Computed values

C10H13NO [P1] was studied in r²SCAN+rVV10, where its electron occupation of the 2p subshell per carbon atom equals 2.8, its DOS-weighted average of E − E_VBM over occupied C 2p states equals -4.18 eV, its electron occupation of the 1s subshell per hydrogen atom equals 0.7, its DOS-weighted average of E − E_VBM over occupied H 1s states equals -5.07 eV, its electron occupation of the 2p subshell per oxygen atom equals 4.7 and its DOS-weighted average of E − E_VBM over occupied O 2p states equals -2.81 eV.
Within r²SCAN, IrPt₂Sn₄ [R-3m, No. 166] is found to have an electron occupation of the 5d subshell per iridium atom of 8.2, an occupied Ir 5d band center relative to the Fermi level of -2.62 eV, an electron occupation of the 5d subshell per platinum atom of 9.0, an occupied Pt 5d band center relative to the Fermi level of -3.89 eV, an electron occupation of the 5s subshell per tin atom of 1.5 and an occupied Sn 5s band center relative to the Fermi level of -7.65 eV.
Sc5InSi2 [I4/mcm] was studied in r²SCAN, where its electron occupation of the 3p subshell per silicon atom equals 3.3 and its occupied Si 3p band center relative to the Fermi level equals -2.80 eV.
C₅H₄BrClCuN [P2₁/c, No. 14] was studied in r²SCAN+rVV10, where its electron occupation of the 2p subshell per nitrogen atom equals 3.2, its DOS-weighted average of E − E_VBM over occupied N 2p states equals -5.92 eV, its electron occupation of the 1s subshell per hydrogen atom equals 0.6, its DOS-weighted average of E − E_VBM over occupied H 1s states equals -7.35 eV, its electron occupation of the 3d subshell per copper atom equals 9.8 and its DOS-weighted average of E − E_VBM over occupied Cu 3d states equals -1.11 eV.
C16H12FeN6S4 [P21/c] was studied in r²SCAN+rVV10, where its electron occupation of the 3d subshell per iron atom equals 6.1, its occupied Fe 3d band center relative to the Fermi level equals -3.94 eV, its electron occupation of the 2p subshell per carbon atom equals 2.5, its occupied C 2p band center relative to the Fermi level equals -6.37 eV, its electron occupation of the 2p subshell per nitrogen atom equals 3.5 and its occupied N 2p band center relative to the Fermi level equals -5.81 eV.
Within r²SCAN+U, CoMnAlO4 [P4122] is found to have an electron occupation of the 2p subshell per oxygen atom of 5.1 and a DOS-weighted average of E − E_VBM over occupied O 2p states of -4.03 eV.
CoCO₃ [Pnma, No. 62] was studied in r²SCAN+U, where its electron occupation of the 3d subshell per cobalt atom equals 7.2, its DOS-weighted average of E − E_VBM over occupied Co 3d states equals -2.41 eV, its electron occupation of the 2p subshell per carbon atom equals 1.4, its DOS-weighted average of E − E_VBM over occupied C 2p states equals -6.87 eV, its electron occupation of the 2p subshell per oxygen atom equals 4.9 and its DOS-weighted average of E − E_VBM over occupied O 2p states equals -4.02 eV.
Y₃PtGa₃Si₂ [P-62m, No. 189] was studied in r²SCAN, where its electron occupation of the 4d subshell per yttrium atom equals 2.2, its occupied Y 4d band center relative to the Fermi level equals -3.00 eV, its electron occupation of the 5d subshell per platinum atom equals 8.9, its occupied Pt 5d band center relative to the Fermi level equals -4.29 eV, its electron occupation of the 4s subshell per gallium atom equals 1.1 and its occupied Ga 4s band center relative to the Fermi level equals -7.36 eV.